r²SCAN+rVV10 shifted to the HSE06 gap predicts that Cs₃Gd₂Cl₉ (space group P3̄m1, #164) has an energy at which direct absorption first reaches 1 per micrometre of 6.02 eV, a calculated E_onset − Eg of 0.16 eV, an energy at which direct absorption first reaches 10 per micrometre of 6.90 eV, an optical absorption coefficient for vertical transitions at a wavelength of 589 nm of 0.00 per μm and a photovoltaic efficiency limit of a 0.5 μm film from direct optical transitions of 0.0 %.
r2SCAN meta-GGA predicts that Ba₂RhTiO₆ (space group Fm3̄m, #225) has a magnetisation μ0M of 0.091 T and a spin polarisation P(EF) of -99 %.
r2SCAN meta-GGA gives Bi₃OsO₇ (space group P2₁, #4) a ⟨V_Bader⟩(Bi) of 18.0 Å^3, a ⟨V_Bader⟩(Os) of 11.1 Å^3 and a ⟨V_Bader⟩(O) of 13.4 Å^3.
r2SCAN meta-GGA predicts that Ca₂Rh₄AuSb₃ (space group P4̄m2, #115) (remark: metallic, and in good metals electrons carry most of the heat) has a bulk-to-shear modulus ratio of 4.41, a P-wave velocity VP of 4.16 km s⁻¹, a shear-wave speed cs of 1.74 km s⁻¹, an average speed of sound of 1.96 km s⁻¹, a characteristic Debye temperature Θ of 213 K and a κph,min of 0.56 W m⁻¹ K⁻¹.
r²SCAN+rVV10 gives Tl₄PoCl₂ (space group I4̄2d, #122) a heat of formation of -0.8 eV atom⁻¹.
r2SCAN meta-GGA predicts that Tb₂Pd₂Pb (space group P4/mbm, #127) has a 400–700 nm absorption cross section per volume of a sphere in water in the small-particle limit of 15 μm²/μm³ and a 700–1350 nm absorption cross section per volume of a sphere in water in the small-particle limit of 6.3 μm²/μm³.
r2SCAN meta-GGA predicts that Sc3Pt2Zn (space group P-3m1) has a nearest-neighbour bond length d(Sc–Pt) of 2.76 Å and a nearest-neighbour bond length d(Sc–Zn) of 2.86 Å.
r²SCAN+rVV10 gives Sr₂PdBi₃ (space group Pmm2, #25) a ⟨V_Bader⟩(Sr) of 21.7 Å^3, a ⟨V_Bader⟩(Pd) of 28.9 Å^3 and a ⟨V_Bader⟩(Bi) of 40.9 Å^3.